With r2SCAN, we obtain for NaSbSeS (P2/m, No. 10) (remark: doubtful: the cell and its end members may not have kept one structure) an energy of mixing ΔE_mix (reference states: NaSbSe₂ and NaSbS₂, both in space group R3̄m) of 11.62 meV/atom.
Calculations on ordered NaSbSe₁.₅S₀.₅ (Pm, No. 6) with PBEsol+D3 (remark: doubtful: it includes the strain energy of another functional's geometry) yield an energy of mixing ΔE_mix (reference states: NaSbSe₂ and NaSbS₂, both in space group R3̄m) of 14.73 meV/atom.